DFT results

Formula, Space group, Theory, Remark, Formation energy [eV/atom]
Sr3RuFe2O9, P-3m1, r2SCAN, -, -2.2
BaLaBS4, C2/m, PET-MAD-S 1.6+D3(BJ) (machine-learned potential), -, -1.9
TaPd6Sb, P4/mmm, r2SCAN, -, -0.4
Pt4P2O9, Pnma, vdW-DF, doubtful: it includes the strain energy of another functional's geometry, -0.9